Crystal  Symmetry  System  Functional  Result
tetragonal BaNiS₂  P4/nmm  -  r2SCAN  electronic density of states near the Fermi level (within about 0.4 eV) 0.511 states/eV per atom
tetragonal AgAu₁₁In₂Sn₂  I4/mmm  -  LDA  theoretical band gap 0.0 eV
WS₂  -  neutral S-on-W antisite defect (SW) in a sheet, 36-atom cell  HSEsol  valence band maximum below the vacuum level 5.7 eV
orthorhombic HfTiSi₂(010) surface  Pmc2₁  10.3 Å film  PBE  E_surf 2.3 J/m²
orthorhombic Ti₂CrN₃  Immm  -  HSEsol  theoretical band gap 0.0 eV
orthorhombic WMoGeSi₃(010) surface  Amm2  4.6 Å film  PBEsol  E_surf 2.3 J/m²
Y3Sc4N7  R3m  Hf substituting for Y (site 1 of 3), 11.1% Hf  PBEsol  theoretical occupied-unoccupied gap 0.000 eV
trigonal LuYO₃  P3m1  Sc replacing Lu (ScLu), 1 in 6  PBEsol  substitution energy 0.6 eV
WGeSi  C2/m  (001) surface, 6.1 Å film  PBE  E_surf 1.4 J/m²
Ni3Sn2Bi2  C2/m  (001) surface, 10.5 Å film  PBEsol  electronic density of states near the Fermi level (within about 0.2 eV) 0.515 states/eV per atom
trigonal TiS₂  P3̄m1  sheet, 3 layers  r2SCAN  work function φ 5.9 eV
MnRh  -  (110) film, about 8 Å thick, with Fe for the outermost Mn  PBEsol  electronic density of states near the Fermi level (within about 0.2 eV) 1.089 states/eV per atom; degree of spin polarisation around EF 24.25 %; highest spin magnetic moment among all atomic sites 3.232 μ_B